Simulation summary

When a Ga vacancy near the interface of Al2O3 on GaN(0001) (depth 0.8 Å in GaN, interface 1 = Ga-polar (0001) GaN meeting Al₂O₃, 3 N + 1 O nearest neighbours) is calculated with TASK (remark: one site in one model; a metastable level in HSE06; a broken-symmetry spin state; the same calculation in HSE06 missed its lab check), the thermodynamic charge-state transition energy (0/-1) from the valence band top of GaN is 0.55 eV.